Calculated properties

crystal	case	theory	remark	shortest Al–O bond length [Å]	maximum Al–O bond length [Å]	Al–Br bond length to the adsorbate [Å]
clean α-Al2O3(0001) surface	surface Al atom (bonded to 3 O, and to Br of the adsorbate; 0.4 Å above the adsorbate-free surface's top heavy atom; one of 3 alike) beside intact adsorbed TiBr4, coverage 0.73 per nm²	r²SCAN+rVV10	partly dissociated, with a bond stretched by over 18%	1.70	1.83	2.39